Calculations on the reaction Hf(NMe2)4 → C8H23HfN4* + H* (by C-H scission; Hf(NMe2)4 = tetrakis(dimethylamido)hafnium) at a full inhibitor layer of (tert-butyl)(dimethylamino)dimethylsilane (bound by SiMe2(tBu)(NMe2) → SiC8H20N* + ½ H2; 2.0 per nm²) on bare W(110) (1.48 nm² cell) with r2SCAN+rVV10 (remark: the inhibitors move aside, over an unknown barrier) yield a Bader charge of the reacting W atom at the transition state of 0.16 e, a Bader charge of the reacting C atom at the transition state of 0.31 e and a Bader charge of the reacting H atom at the transition state of -0.28 e.